Calculated properties

With rev-vdW-DF2, we obtain for AlF2I/IrAl(110) with mixed Al/Ir termination (remark: a pose with a barely broken bond is lower; some starts fell apart, so it may be short-lived) a shortest bond from adsorbate Al to surface Ir of 2.42 Å, a shortest bond from adsorbate Al to surface Al of 2.84 Å, a shortest bond from adsorbate F to surface Al of 1.91 Å, a shortest bond from adsorbate I to surface Ir of 2.80 Å, a longest Al-F bond length within the adsorbate of 1.81 Å and a Al-I bond length within the adsorbate of 2.77 Å.